Simulation summary

Crystal & Case & Theory & Remark & Result \\
\hline
SnO2 (P42/mnm) with Sb on 4.17% of the Sn sites (1.1×10²¹ cm⁻³) & periodic array of neutral dopants, at the undoped r2SCAN lattice, no spin-orbit coupling & TASK on r²SCAN geometries & not checked against measurements & ΔE_VBM (doped minus undoped, host cores aligned) -0.045 eV; Bloch character retained by the valence band edge 99 %; percentage contribution of antimony to the valence band maximum (VBM) 0.0 %; CBM shift upon doping, with host-core alignment -0.216 eV; spectral weight PKm(k) of the conduction band edge state 97 %; proportion of the CBM wavefunction residing on Sb 6.2 % \\
InGaZnO₄:Zr (R3m) at a doping concentration of 7.7×10²⁰ cm⁻³ (6.25% of Zn replaced) & crystal with Ga and Zn in separate layers, periodic array of neutral dopants, at the undoped r2SCAN lattice, no spin-orbit coupling & LAK on r²SCAN geometries & not checked against measurements & ΔE_VBM (doped minus undoped, host cores aligned) -0.082 eV; Bloch character retained by the valence band edge 80 %; percentage contribution of zirconium to the valence band maximum (VBM) 0.1 %; CBM shift upon doping, with host-core alignment -0.018 eV; spectral weight PKm(k) of the conduction band edge state 99 %; proportion of the CBM wavefunction residing on Zr 0.4 % \\
SiGe (F-43m) with 6.25% of the Ge atoms replaced by Pb (1.5×10²¹ cm⁻³) & ordered alloy, periodic array of neutral dopants, at the undoped r2SCAN lattice, no spin-orbit coupling & HSE06 on r²SCAN geometries & not checked against measurements & ΔE_VBM (doped minus undoped, host cores aligned) 0.089 eV; Bloch character retained by the valence band edge 95 %; percentage contribution of lead to the valence band maximum (VBM) 6.4 %; CBM shift upon doping, with host-core alignment -0.006 eV; spectral weight PKm(k) of the conduction band edge state 97 %; proportion of the CBM wavefunction residing on Pb 4.9 % \\
ZnO (hexagonal, P63mc) with 6.25% Ge occupancy on the Zn site (2.6×10²¹ cm⁻³) & periodic array of neutral dopants, at the undoped r2SCAN lattice, no spin-orbit coupling & HSE06 on r²SCAN geometries & not checked against measurements & ΔE_VBM (doped minus undoped, host cores aligned) 0.144 eV; Bloch character retained by the valence band edge 63 %; percentage contribution of germanium to the valence band maximum (VBM) 0.0 % \\
heavily scandium-doped β-Ga₂O₃ (C2/m) with dopants occupying 4.17% of the gallium sites (1.6×10²¹ atoms/cm³) & periodic array of neutral dopants, site beside 6 O, at the undoped r2SCAN lattice, site symmetry m, no spin-orbit coupling & HSE06 on r²SCAN geometries & not checked against measurements & ΔE_VBM (doped minus undoped, host cores aligned) -0.015 eV; Bloch character retained by the valence band edge 99 %; percentage contribution of scandium to the valence band maximum (VBM) 0.1 %; CBM shift upon doping, with host-core alignment 0.140 eV; spectral weight PKm(k) of the conduction band edge state 97 %; proportion of the CBM wavefunction residing on Sc 0.7 % \\
1.56 at.% C-substituted Si (Fd-3m, impurity density 7.7×10²⁰ cm⁻³) & periodic array of neutral dopants, at the undoped r2SCAN lattice, no spin-orbit coupling & LAK on r²SCAN geometries & not checked against measurements & ΔE_VBM (doped minus undoped, host cores aligned) 0.004 eV; Bloch character retained by the valence band edge 96 %; percentage contribution of carbon to the valence band maximum (VBM) 1.3 %; CBM shift upon doping, with host-core alignment -0.004 eV; spectral weight PKm(k) of the conduction band edge state 92 %; proportion of the CBM wavefunction residing on C 2.3 % \\
GaAs (F-43m) with Zn replacing 1.56% of the Ga atoms (3.4×10²⁰ cm⁻³) & periodic array of neutral dopants, at the undoped r2SCAN lattice, no spin-orbit coupling & TASK on r²SCAN geometries & not checked against measurements & ΔE_VBM (doped minus undoped, host cores aligned) 0.054 eV; Bloch character retained by the valence band edge 97 %; percentage contribution of zinc to the valence band maximum (VBM) 1.4 %; CBM shift upon doping, with host-core alignment 0.031 eV; spectral weight PKm(k) of the conduction band edge state 98 %; proportion of the CBM wavefunction residing on Zn 0.2 % \\
heavily aluminum-doped 3C-SiC (F-43m) with 0.926% carbon-site substitution (4.5×10²⁰ cm⁻³) & periodic array of neutral dopants, at the undoped r2SCAN lattice, no spin-orbit coupling & LAK on r²SCAN geometries & not checked against measurements & ΔE_VBM (doped minus undoped, host cores aligned) -0.068 eV; Bloch character retained by the valence band edge 88 %; percentage contribution of aluminum to the valence band maximum (VBM) 0.4 %; valence band edge spin splitting (minority minus majority) 0.008 eV; CBM shift upon doping, with host-core alignment -0.002 eV; spectral weight PKm(k) of the conduction band edge state 98 % \\
Si₃Ge:Bi (P-4m2, 4.17% of Si sites, [Bi] = 1.5×10²¹ cm⁻³) & ordered alloy, periodic array of neutral dopants, site beside 2 Si and 2 Ge, at the undoped r2SCAN lattice, site symmetry mm2, no spin-orbit coupling & HSE06 on r²SCAN geometries & not checked against measurements; another form is close in energy, and other methods may prefer it & ΔE_VBM (doped minus undoped, host cores aligned) -0.045 eV; Bloch character retained by the valence band edge 96 %; percentage contribution of bismuth to the valence band maximum (VBM) 6.2 %; CBM shift upon doping, with host-core alignment -0.111 eV; spectral weight PKm(k) of the conduction band edge state 95 %; proportion of the CBM wavefunction residing on Bi 2.7 % \\
heavily boron-doped β-Ga₂O₃ (C2/m) with dopants occupying 8.33% of the gallium sites (3.2×10²¹ atoms/cm³) & periodic array of neutral dopants, site beside 4 O, at the undoped r2SCAN lattice, no spin-orbit coupling & r²SCAN & not checked against measurements & ΔE_VBM (doped minus undoped, host cores aligned) -0.030 eV; Bloch character retained by the valence band edge 81 %; percentage contribution of boron to the valence band maximum (VBM) 0.0 %; CBM shift upon doping, with host-core alignment 0.127 eV; spectral weight PKm(k) of the conduction band edge state 94 %; proportion of the CBM wavefunction residing on B 1.0 % \\
β-Ga₂O₃ (space group C2/m) doped with 9.5×10²⁰ cm⁻³ Si substituting for 2.5% of the Ga & periodic array of neutral dopants, site beside 4 O, at the undoped r2SCAN lattice, no spin-orbit coupling & LAK on r²SCAN geometries & not checked against measurements & ΔE_VBM (doped minus undoped, host cores aligned) -0.025 eV; Bloch character retained by the valence band edge 95 %; percentage contribution of silicon to the valence band maximum (VBM) 0.0 %; CBM shift upon doping, with host-core alignment -0.034 eV; spectral weight PKm(k) of the conduction band edge state 99 %; proportion of the CBM wavefunction residing on Si 0.6 % \\
heavily nitrogen-doped 3C-SiC (F-43m) with 1.56% carbon-site substitution (7.6×10²⁰ cm⁻³) & periodic array of neutral dopants, at the undoped r2SCAN lattice, no spin-orbit coupling & TASK on r²SCAN geometries & not checked against measurements & ΔE_VBM (doped minus undoped, host cores aligned) -0.031 eV; Bloch character retained by the valence band edge 97 %; percentage contribution of nitrogen to the valence band maximum (VBM) 0.3 %; CBM shift upon doping, with host-core alignment -0.057 eV; spectral weight PKm(k) of the conduction band edge state 99 %; proportion of the CBM wavefunction residing on N 0.8 % \\
Si₃Ge:C (P-4m2, 12.5% of Ge sites, [C] = 1.5×10²¹ cm⁻³) & ordered alloy, periodic array of neutral dopants, at the undoped r2SCAN lattice, no spin-orbit coupling & HSE06 on r²SCAN geometries & not checked against measurements & ΔE_VBM (doped minus undoped, host cores aligned) -0.025 eV; Bloch character retained by the valence band edge 91 %; percentage contribution of carbon to the valence band maximum (VBM) 2.3 %; CBM shift upon doping, with host-core alignment -0.014 eV; spectral weight PKm(k) of the conduction band edge state 90 %; proportion of the CBM wavefunction residing on C 4.3 % \\
Ta-substituted 2H-MoSe₂ (P63/mmc, 12.5% of the Mo sublattice, 2.0×10²¹ dopants/cm³) & bulk layered crystal, periodic array of neutral dopants, at the undoped r2SCAN+rVV10 lattice, no spin-orbit coupling & r²SCAN on r²SCAN+rVV10 geometries & not checked against measurements & ΔE_VBM (doped minus undoped, host cores aligned) 0.179 eV; Bloch character retained by the valence band edge 91 %; percentage contribution of tantalum to the valence band maximum (VBM) 8.6 %; CBM shift upon doping, with host-core alignment 0.098 eV; spectral weight PKm(k) of the conduction band edge state 92 %; proportion of the CBM wavefunction residing on Ta 1.7 % \\
V-doped 2H-WS₂ (P63/mmc) with 4.17% of W sites substituted (7.7×10²⁰ cm⁻³) & bulk layered crystal, periodic array of neutral dopants, at the undoped r2SCAN+rVV10 lattice, no spin-orbit coupling & r²SCAN on r²SCAN+rVV10 geometries & not checked against measurements & ΔE_VBM (doped minus undoped, host cores aligned) 0.092 eV; Bloch character retained by the valence band edge 97 %; percentage contribution of vanadium to the valence band maximum (VBM) 7.7 %; CBM shift upon doping, with host-core alignment 0.038 eV; spectral weight PKm(k) of the conduction band edge state 98 %; proportion of the CBM wavefunction residing on V 2.4 % \\
Sn-substituted 3C-SiC (F-43m) at a doping level of 1.8×10²¹ atoms/cm³ (3.7% of Si lattice positions) & periodic array of neutral dopants, at the undoped r2SCAN lattice, no spin-orbit coupling & HSE06 on r²SCAN geometries & not checked against measurements & ΔE_VBM (doped minus undoped, host cores aligned) 0.057 eV; Bloch character retained by the valence band edge 88 %; percentage contribution of tin to the valence band maximum (VBM) 5.5 %; CBM shift upon doping, with host-core alignment 0.012 eV; spectral weight PKm(k) of the conduction band edge state 98 %; proportion of the CBM wavefunction residing on Sn 4.7 % \\
InAs (F-43m) with 6.25% of the As atoms replaced by Bi (1.1×10²¹ cm⁻³) & periodic array of neutral dopants, at the undoped r2SCAN+rVV10 lattice, no spin-orbit coupling & TASK on r²SCAN geometries & not checked against measurements & ΔE_VBM (doped minus undoped, host cores aligned) 0.133 eV; Bloch character retained by the valence band edge 93 %; percentage contribution of bismuth to the valence band maximum (VBM) 12 %; CBM shift upon doping, with host-core alignment 0.038 eV; spectral weight PKm(k) of the conduction band edge state 98 %; proportion of the CBM wavefunction residing on Bi 2.6 % \\
GaAs (F-43m) with Te replacing 3.7% of the As atoms (8.1×10²⁰ cm⁻³) & periodic array of neutral dopants, at the undoped r2SCAN lattice, no spin-orbit coupling & HSE06 on r²SCAN geometries & not checked against measurements & ΔE_VBM (doped minus undoped, host cores aligned) -0.068 eV; Bloch character retained by the valence band edge 99 %; percentage contribution of tellurium to the valence band maximum (VBM) 3.2 %; CBM shift upon doping, with host-core alignment -0.068 eV; spectral weight PKm(k) of the conduction band edge state 98 %; proportion of the CBM wavefunction residing on Te 0.9 % \\
SiGe (F-43m) with 6.25% of the Ge atoms replaced by Tl (1.5×10²¹ cm⁻³) & ordered alloy, periodic array of neutral dopants, at the undoped r2SCAN lattice, no spin-orbit coupling & HSE06 on r²SCAN geometries & not checked against measurements & ΔE_VBM (doped minus undoped, host cores aligned) 0.311 eV; Bloch character retained by the valence band edge 86 %; percentage contribution of thallium to the valence band maximum (VBM) 9.0 %; CBM shift upon doping, with host-core alignment 0.092 eV; spectral weight PKm(k) of the conduction band edge state 97 %; proportion of the CBM wavefunction residing on Tl 3.4 % \\
SiGe (F-43m) with C replacing 1.56% of the Ge atoms (3.7×10²⁰ cm⁻³) & ordered alloy, periodic array of neutral dopants, at the undoped r2SCAN lattice, no spin-orbit coupling & LAK on r²SCAN geometries & not checked against measurements & ΔE_VBM (doped minus undoped, host cores aligned) -0.005 eV; Bloch character retained by the valence band edge 98 %; percentage contribution of carbon to the valence band maximum (VBM) 0.5 %; CBM shift upon doping, with host-core alignment -0.029 eV; spectral weight PKm(k) of the conduction band edge state 90 %; proportion of the CBM wavefunction residing on C 1.5 % \\
InP (F-43m) with Sn on 6.25% of the In sites (1.2×10²¹ cm⁻³) & periodic array of neutral dopants, at the undoped r2SCAN+rVV10 lattice, no spin-orbit coupling & TASK on r²SCAN geometries & not checked against measurements; its carriers are neither clearly free nor bound & ΔE_VBM (doped minus undoped, host cores aligned) -0.047 eV; Bloch character retained by the valence band edge 99 %; percentage contribution of tin to the valence band maximum (VBM) 1.0 %; valence band edge spin splitting (minority minus majority) 0.033 eV \\
SiGe (F-43m) with Sb replacing 3.12% of the Si atoms (7.3×10²⁰ cm⁻³) & ordered alloy, periodic array of neutral dopants, at the undoped r2SCAN lattice, no spin-orbit coupling & r²SCAN & not checked against measurements & ΔE_VBM (doped minus undoped, host cores aligned) -0.041 eV; Bloch character retained by the valence band edge 99 %; percentage contribution of antimony to the valence band maximum (VBM) 2.8 %; CBM shift upon doping, with host-core alignment -0.056 eV; spectral weight PKm(k) of the conduction band edge state 98 %; proportion of the CBM wavefunction residing on Sb 4.6 % \\
In₂O₃ (cubic, Ia-3) with a substitutional Zr content of 9.5×10²⁰/cm³ (3.12% of In lattice sites) & periodic array of neutral dopants, site beside 6 O, at the undoped r2SCAN lattice, site symmetry 2, no spin-orbit coupling & LAK on r²SCAN geometries & not checked against measurements; another form is close in energy, and other methods may prefer it & ΔE_VBM (doped minus undoped, host cores aligned) -0.051 eV; Bloch character retained by the valence band edge 94 %; percentage contribution of zirconium to the valence band maximum (VBM) 0.1 %; CBM shift upon doping, with host-core alignment 0.055 eV; spectral weight PKm(k) of the conduction band edge state 98 %; proportion of the CBM wavefunction residing on Zr 0.5 % \\
0.463 at.% Sb-substituted Si (Fd-3m, impurity density 2.3×10²⁰ cm⁻³) & periodic array of neutral dopants, at the undoped r2SCAN lattice, no spin-orbit coupling & TASK on r²SCAN geometries & not checked against measurements & ΔE_VBM (doped minus undoped, host cores aligned) -0.013 eV; Bloch character retained by the valence band edge 100 %; percentage contribution of antimony to the valence band maximum (VBM) 0.8 %; CBM shift upon doping, with host-core alignment -0.028 eV; spectral weight PKm(k) of the conduction band edge state 99 %; proportion of the CBM wavefunction residing on Sb 1.9 % \\
In2O3 (Ia-3) with Ga on 3.12% of the In sites (9.5×10²⁰ cm⁻³) & periodic array of neutral dopants, site beside 6 O, at the undoped r2SCAN lattice, site symmetry -3, no spin-orbit coupling & HSE06 on r²SCAN geometries & not checked against measurements; another form is close in energy, and other methods may prefer it & ΔE_VBM (doped minus undoped, host cores aligned) 0.016 eV; Bloch character retained by the valence band edge 97 %; percentage contribution of gallium to the valence band maximum (VBM) 0.2 %; CBM shift upon doping, with host-core alignment -0.012 eV; spectral weight PKm(k) of the conduction band edge state 100 %; proportion of the CBM wavefunction residing on Ga 1.7 % \\
0.463 at.% Al-substituted Ge (Fd-3m, impurity density 2.0×10²⁰ cm⁻³) & periodic array of neutral dopants, at the undoped r2SCAN lattice, no spin-orbit coupling, conduction band edge taken at L & LAK on r²SCAN geometries & not checked against measurements & ΔE_VBM (doped minus undoped, host cores aligned) 0.029 eV; Bloch character retained by the valence band edge 99 %; percentage contribution of aluminum to the valence band maximum (VBM) 0.5 %; CBM shift upon doping, with host-core alignment 0.021 eV; spectral weight PKm(k) of the conduction band edge state 99 %; proportion of the CBM wavefunction residing on Al 0.2 % \\
0.781 at.% Bi-substituted Si (Fd-3m, impurity density 3.9×10²⁰ cm⁻³) & periodic array of neutral dopants, at the undoped r2SCAN lattice, no spin-orbit coupling & HSE06 on r²SCAN geometries & not checked against measurements & ΔE_VBM (doped minus undoped, host cores aligned) -0.012 eV; Bloch character retained by the valence band edge 99 %; percentage contribution of bismuth to the valence band maximum (VBM) 1.6 %; CBM shift upon doping, with host-core alignment -0.057 eV; spectral weight PKm(k) of the conduction band edge state 94 %; proportion of the CBM wavefunction residing on Bi 3.7 % \\
InAs (F-43m) with 6.25% of the As atoms replaced by O (1.1×10²¹ cm⁻³) & periodic array of neutral dopants, at the undoped r2SCAN+rVV10 lattice, no spin-orbit coupling & LAK on r²SCAN geometries & not checked against measurements; its carriers are neither clearly free nor bound & ΔE_VBM (doped minus undoped, host cores aligned) -0.117 eV; Bloch character retained by the valence band edge 85 %; percentage contribution of oxygen to the valence band maximum (VBM) 1.8 % \\
As-substituted 2H-WS₂ (P63/mmc, 6.25% of the S sublattice, 2.3×10²¹ dopants/cm³) & bulk layered crystal, periodic array of neutral dopants, at the undoped r2SCAN+rVV10 lattice, no spin-orbit coupling & r²SCAN on r²SCAN+rVV10 geometries & not checked against measurements & ΔE_VBM (doped minus undoped, host cores aligned) 0.203 eV; Bloch character retained by the valence band edge 93 %; percentage contribution of arsenic to the valence band maximum (VBM) 6.0 %; CBM shift upon doping, with host-core alignment 0.051 eV; spectral weight PKm(k) of the conduction band edge state 94 %; proportion of the CBM wavefunction residing on As 0.8 % \\
SiGe (F-43m) with Pb replacing 3.12% of the Ge atoms (7.3×10²⁰ cm⁻³) & ordered alloy, periodic array of neutral dopants, at the undoped r2SCAN lattice, no spin-orbit coupling & HSE06 on r²SCAN geometries & not checked against measurements & ΔE_VBM (doped minus undoped, host cores aligned) 0.048 eV; Bloch character retained by the valence band edge 97 %; percentage contribution of lead to the valence band maximum (VBM) 3.5 %; CBM shift upon doping, with host-core alignment -0.002 eV; spectral weight PKm(k) of the conduction band edge state 99 %; proportion of the CBM wavefunction residing on Pb 2.2 % \\
InP (F-43m) with Ge on 3.7% of the In sites (7.3×10²⁰ cm⁻³) & periodic array of neutral dopants, at the undoped r2SCAN+rVV10 lattice, no spin-orbit coupling & TASK on r²SCAN geometries & not checked against measurements; its carriers are neither clearly free nor bound & ΔE_VBM (doped minus undoped, host cores aligned) -0.033 eV; Bloch character retained by the valence band edge 99 %; percentage contribution of germanium to the valence band maximum (VBM) 0.3 % \\
InAs (F-43m) with 6.25% of the In atoms replaced by Y (1.1×10²¹ cm⁻³) & periodic array of neutral dopants, at the undoped r2SCAN+rVV10 lattice, no spin-orbit coupling & LAK on r²SCAN geometries & not checked against measurements & ΔE_VBM (doped minus undoped, host cores aligned) -0.127 eV; Bloch character retained by the valence band edge 93 %; percentage contribution of yttrium to the valence band maximum (VBM) 4.4 %; CBM shift upon doping, with host-core alignment 0.185 eV; spectral weight PKm(k) of the conduction band edge state 90 %; proportion of the CBM wavefunction residing on Y 1.1 % \\